cluster of 4 Ru atoms on Ru(0001), adsorption only, no surface reaction by r2SCAN+rVV10 (remark: this method missed its lab check; a larger cell may hold a lower, longer shape) -> energy of the heaped or upright form less the flat-lying form 1.67 eV
a 4-atom Ag cluster on a free monolayer of MoS2, with one top S in 16 missing, unreacted with the surface by rev-vdW-DF2 (remark: the same calculation in r2SCAN+rVV10 missed its lab check; the flat form isn't level) -> energy of the heaped or upright form less the flat-lying form -0.23 eV